At the hybrid DFT (HSE06) level, nitrogen vacancy (V_N) in the vicinity of the HfO<sub>2</sub>/GaN(0001) interface (GaN (0001) Ga-face against HfO<sub>2</sub>, interface 1, 1.5 Å into GaN, site bonded to 4 Ga) (remark: one site in one model; one charge is only metastable; not converged with the cell's size; this method missed its lab check; includes rebonding) shows a ΔQ (-1/-3) of 17.4 amu^½ Å. At the HISS level, a Sc vacancy defect (Vac<sub>Sc</sub>) in cubic O<sub>3</sub>Sc<sub>2</sub> [Ia-3, cubic] (Sc site, CN = 6 (O), d<sub>avg</sub> = 2.12 Å, M = 1 μB (q = +2), 0 μB (q = +1)) (remark: the same atoms are lower as another defect; the spin is unsure; may be a broken-symmetry spin state) shows a ΔQ (+2/+1) of 2.12 amu^½ Å and a maximum ionic displacement between the +2 and +1 charge states of 0.18 Å. According to HISS, Na at a substitutional site (Na<sub>C</sub>) in diamond (C) (total magnetization (μB): 3 for q = 0, 2 for q = -1) (remark: the spin is unsure) has a ΔQ (0/-1) of 1.23 amu^½ Å and a maximum ionic displacement between the 0 and -1 charge states of 0.22 Å. At the DFT (r2SCAN) level, Al-site Mo (Mo<sub>Al</sub>) in AlN (total magnetization (μB): 4 for q = -1, 5 for q = -2) shows a ΔQ (-1/-2) of 3.50 amu^½ Å and a maximum ionic displacement between the -1 and -2 charge states of 0.31 Å.